First-principles data

Q: What does PBEsol on HSE06 geometries give for Rh on Hf's site in monoclinic HfO2 (P21/c) (charge +1, spin 1, about C1 symmetry, nucleus: Rh with 6 O at 1.84 to 2.14 Å, part of the defect and with the most spin) (remark: transition-metal guests' couplings missed their lab check; the orbital term is left out, and may be large)?
A: The A_iso(¹⁰³Rh) is 23.4 MHz and the anisotropic ¹⁰³Rh hyperfine constant b (A∥ = a + 2b) is -9.53 MHz.

Q: What does r²SCAN give for bismuth diffusing by the vacancy mechanism in trigonal W2C (P-31m, no. 162) (W-site substitutional–vacancy pair, vacancy also on the W site) (remark: not checked against measurements; activation energies built on it missed their lab check)?
A: The Em in the (001) plane is 4.33 eV, the upper limit on the migration energy for diffusion in all three dimensions is 5.05 eV and the maximum saddle-point energy of the dopant-moving jumps, with the lowest dopant–vacancy pair as zero is 4.33 eV.

Q: What does rev-vdW-DF2 give for the band of the antisymmetric deformation of CH3 bonded to Si (6 modes per cell) at the reacting site before the step O-SiMe3* + AlMe3 → O-AlMe2* + SiMe4 (earlier: SiMe3(NMe2) binds at O-H and loses NMe2 as HNMe2) on alpha-cristobalite SiO2 (101) surface carrying 4.9 × 10¹⁴ single silanols/cm² (cell area 1.6 nm²) (remark: such values missed their lab check in r2SCAN+rVV10)?
A: The intensity-weighted mean harmonic frequency is 1414 1/cm.

Q: What does r²SCAN give for polar o-HfO2 co-doped on the cation sublattice with Mg (3.12%) and Nb (6.25%) (stress-free, one SQS (Hf29Nb2MgO64), homogeneous switching, polar layers become spacers and spacers become polar) (remark: not checked against measurements)?
A: The ΔE between final and initial polarization states, E_final − E_initial, with dopants kept on their original sites is -2.0 meV per formula unit and the half the switched polarization along c is 51.9 μC/cm2.

Q: What does HSE give for an Al vacancy near the SiO2/Al0.25Ga0.75N interface, polar faces of Al0.25Ga0.75N (5.8 Å into the Al0.25Ga0.75N from interface 1, the metal face, (0001), of Al0.25Ga0.75N against SiO2, at a site bonded to 4 N, Fermi level at the VBM of Al0.25Ga0.75N, against fcc Al) (remark: one site in one model; not converged with the cell's size; an unsure charge correction; a hybrid's energy for a metal is a doubtful reference; not checked against measurements)?
A: The formation energy of the -3 charge state is 15.39 eV.

Task: estimate the LAK on r2SCAN geometries result for an O atom (bonded to 3 In and 1 Ga; to 4 In and 1 Ga without the defect; 2.62 Å from the defect) at interstitial H (charge +1; as a hydroxyl; nearest metals Ga at 2.7 Å, In at 2.7 Å, In at 2.8 Å, In at 2.9 Å and In at 3.0 Å) in non-crystalline In–Ga–Zn oxide with [In]:[Ga]:[Zn] = 4:1:1 (remark: such values missed their lab check; a learned potential made the glass; includes a lasting rearrangement of the glass).
Answer: C_Q(¹⁷O) 2.34 MHz

Task: estimate the rev-vdW-DF2 result for the gas–solid reaction 5 TiI4(g) + 4 SiCl4(g) + 18 H2(g) → Ti5Si4(s) + 16 HCl(g) + 20 HI(g) (remark: this method missed its lab check, putting depositions too far uphill).
Answer: electronic energy change of the reaction, ΔE 27.04 eV, reaction free energy at 200 °C with each gas at 1 bar 19.84 eV, reaction free energy at 300 °C with each gas at 1 bar 18.45 eV and reaction free energy at 400 °C with each gas at 1 bar 17.07 eV

Task: estimate the RPBE on rescaled r2SCAN geometries result for Br trapped at a vacancy of Co in CoSi (P213) (Br next to 7 Si and 6 Co, including the vacancy's formation, Br taken from HBr with release of H2, removed Co referred to the pure element) (remark: not checked against measurements).
Answer: E_sol (no ZPE) 8.26 eV and E_sol incl. r2SCAN ZPE 8.26 eV

Q: What does optB88-vdW//rev-vdW-DF2 give for the CHOH* → COH* + H* step on Al-terminated D0₂₃-ZrAl3(110) (remark: the same calculation in rev-vdW-DF2 missed its lab check)?
A: The forward activation barrier from the adsorbed reactant is 1.13 eV.

Task: estimate the r²SCAN result for an O atom (bonded to 3 In and 2 Zn; to 3 In and 1 Zn without the defect; 3.66 Å from the defect) at interstitial H (charge +1; as a hydroxyl; nearest metals Zn at 2.5 Å, Zn at 2.5 Å, Zn at 2.5 Å, In at 2.7 Å and In at 2.8 Å) in amorphous In-Zn-O with In:Zn = 1:1 (remark: such values missed their lab check; a learned potential made the glass; includes a lasting rearrangement of the glass).
Answer: C_Q(¹⁷O) 2.50 MHz and quadrupole asymmetry parameter η 0.62

Task: estimate the PBE0-D3(BJ) on r2SCAN+rVV10 geometries result for the reaction Ge-S + H2S → Ge-SH + H-S of one molecule with one Ge-S bond in amorphous GeS2 network (3-bond average, typical sites) (remark: the same calculation in r2SCAN+rVV10 missed its lab check on reaction energies; a learned potential made the glass).
Answer: product-state energy with the free molecule plus empty glass as the zero of energy (negative = more stable) 0.22 eV

Task: estimate the r2SCAN+rVV10 result for the band of the antisymmetric C-H stretch of CH3 bonded to three Ru (6 modes per cell) at the reacting site after the step AlMe2* → AlMe* + Me* (earlier: AlMe3 monomer dissociates at its bond to Me) on uncovered (0001) face of ruthenium (cell area 1.0 nm²) (remark: not checked against measurements; one Me had left the Al atom beforehand, which the equation doesn't show; the product may have lower forms).
Answer: IR intensity per cell with the field normal to the surface 0.0 km/mol

Q: What does PBEsol on HSE06 geometries give for Si on Al's site next to Zr on Al's site in alpha-Al2O3 (R-3c) (charge -1, spin 1/2, about C1 symmetry, nucleus: Zr with 6 O at 2.10 to 2.23 Å, part of the defect and with the most spin) (remark: hardly checked against measurements for such a metal; this charge is never the stable one; the orbital term is left out, and may be large; the isotropic part lacks core polarization)?
A: The ⁹¹Zr anisotropic hyperfine coupling constant b (A∥ = a + 2b) is -19.2 MHz.

Q: What does RPBE on r2SCAN geometries give for Li on Ti's site in amorphous TiSi (mean over sites) (remark: not checked against measurements; a learned potential made the glass; sites were chosen for an easy hop of the host's atom)?
A: The binding energy to a neighboring Ti vacancy (positive = attractive) is -0.06 eV and the vacancy-mediated migration barrier into an adjacent Ti vacancy is 0.27 eV.

Q: What does PBEsol ΔSCF on r2SCAN+rVV10 geometries give for a surface Si atom (bonded to 3 Co and 2 Si, and to Br and Ti of the adsorbate; 0.1 Å below the adsorbate-free surface's top heavy atom; one of 2 alike) beside intact adsorbed TiBr4 on CoSi2(111) without adsorbates, its outer trilayer consisting of one Co plane between two Si planes (surface concentration Γ = 0.91 nm⁻²) (remark: its lab check passed, but had no case like this; partly dissociated, with a bond stretched by over 18%; at best metastable, as a reacted form is lower)?
A: The Si 2p3/2 binding energy (referenced to the Fermi level, calibrated to one measured line) is 99.49 eV and the Si 2p3/2 BE shift from the substrate signal is -0.09 eV.

Task: estimate the rev-vdW-DF2//r2SCAN+rVV10 result for the removal of one surface atom as GaF3(g) on (0001) surface of GaN, three quarters of its topmost gallium atoms capped by NH2 and the remainder by NH3, following adsorption of 5.7 HF per square nanometer (1.05 nm² surface cell) (remark: not checked against measurements; an upper bound; the polar slab has an unscreened field).
Answer: removal energy of the most easily removed site found, with surface species providing any ligands 5.02 eV